DFT results

crystal  space group  case  method  remark  result
4H-silicon carbide  P6₃mc, No. 186  complex formed by a F atom occupying a C lattice site and a Si antisite on the C site, 4H polytype, charge 0, spin 1/2, on the quasi-cubic site of C and the quasi-cubic site of C, about C1 symmetry, nucleus: Si with 2 C at 1.88 to 1.91 Å and 2 Si at 2.21 to 2.45 Å, 3.21 Å from the atom with the most spin  DD-PBE0 on HSE06 geometries  -  net spin on the atom (in its Voronoi cell) 0.064 electrons
monoclinic hafnium oxide  -  complex formed by a Ti atom occupying a Hf lattice site and an interstitial Li atom, charge -1, spin 1, about C1 symmetry, nucleus: Hf with 7 O at 2.06 to 2.25 Å, 3.53 Å from the atom with the most spin  PBEsol on HSE06 geometries  -  net spin on the atom (in its Voronoi cell) 0.009 electrons
diamond cubic silicon  Fd-3m, No. 227  complex formed by a substitutional Au impurity and an interstitial Mn atom, charge +1, spin 3/2, about C3v symmetry, nucleus: Si with 4 Si at 2.35 to 2.37 Å, 6.08 Å from the atom with the most spin, mean of 6 alike  r2SCAN on HSE06 geometries  may be spin-contaminated; sensitive to the k-mesh  net spin on the atom (in its Voronoi cell) -0.025 electrons
wurtzite aluminum nitride  -  complex formed by a S atom occupying a N lattice site and a Si atom occupying an Al lattice site, charge +1, spin 1/2, about Cs symmetry, nucleus: Si with 3 N at 1.77 to 1.78 Å and 1 S at 2.30 Å, part of the defect and with the most spin  HSE06 hybrid DFT  -  net spin on the atom (in its Voronoi cell) 0.383 electrons; net s spin on the atom (in its PAW sphere) 0.033 electrons; net p spin on the atom (in its PAW sphere) 0.119 electrons; net d spin on the atom (in its PAW sphere) 0.033 electrons
wurtzite zinc oxide  -  Os atom occupying a Zn lattice site, charge +1, spin 3/2, about Cs symmetry, nucleus: O with 3 Zn at 1.95 to 2.07 Å and 1 Os at 1.96 Å, 1.96 Å from the atom with the most spin, mean of 2 alike  r2SCAN on HSE06 geometries  the ground state is unsure  net spin on the atom (in its Voronoi cell) 0.199 electrons
monoclinic ZrO2  P21/c  Se on O's site, charge +3, spin 1/2, on the O site with 3 Zr at a mean 2.09 Å, about C1 symmetry, nucleus: Zr with 7 O at 2.03 to 2.30 Å and 1 Se at 3.54 Å, 3.54 Å from the atom with the most spin  PBEsol on HSE06 geometries  this charge is never the stable one  net spin on the atom (in its Voronoi cell) 0.006 electrons
HZO (HfZrO₄)  Pc, No. 7  complex formed by a F atom occupying an O lattice site and a La atom occupying a Hf lattice site, polar orthorhombic phase, Hf and Zr in alternate (001) planes, charge -1, spin 1/2, on the O site with 1 Hf and 2 Zr at a mean 2.11 Å, about C1 symmetry, nucleus: Zr with 6 O at 2.10 to 2.40 Å and 1 F at 2.16 Å, with the most spin  HSE06 hybrid DFT  -  net spin on the atom (in its Voronoi cell) 0.426 electrons; net s spin on the atom (in its PAW sphere) 0.038 electrons; net d spin on the atom (in its PAW sphere) 0.314 electrons; net f spin on the atom (in its PAW sphere) 0.001 electrons
anatase TiO2  I41/amd  Ni on Ti's site, charge -1, spin 1/2, about D2d symmetry, nucleus: Ti with 6 O at 1.85 to 1.99 Å, 3.75 Å from the atom with the most spin, mean of 4 alike  HSE06 hybrid DFT  -  net spin on the atom (in its Voronoi cell) 0.011 electrons; net d spin on the atom (in its PAW sphere) 0.012 electrons
beta-silicon nitride  -  Os atom occupying a Si lattice site, charge +2, spin 1, about Cs symmetry, nucleus: Os with 4 N at 1.81 to 1.89 Å, part of the defect and with the most spin  HSE06 hybrid DFT  the ground state is unsure  net spin on the atom (in its Voronoi cell) 1.043 electrons; net s spin on the atom (in its PAW sphere) 0.055 electrons; net p spin on the atom (in its PAW sphere) 0.009 electrons; net d spin on the atom (in its PAW sphere) 1.026 electrons; net f spin on the atom (in its PAW sphere) -0.004 electrons
hexagonal La2O3  P-3m1  Hf on La's site next to a vacancy of La, charge +1, spin 1/2, about C1 symmetry, nucleus: La with 7 O at 2.27 to 2.82 Å, 2.63 Å from the atom with the most spin  PBEsol on HSE06 geometries  a lower, rearranged state exists  net spin on the atom (in its Voronoi cell) -0.005 electrons
zinc-blende GaP  F-43m  Ti on Ga's site, charge 0, spin 1/2, about D2 symmetry, nucleus: Ga with 4 P at 2.36 to 2.37 Å, 3.88 Å from the atom with the most spin, mean of 4 alike  HSE06 hybrid DFT  -  net spin on the atom (in its Voronoi cell) -0.001 electrons; net p spin on the atom (in its PAW sphere) -0.001 electrons; net d spin on the atom (in its PAW sphere) -0.001 electrons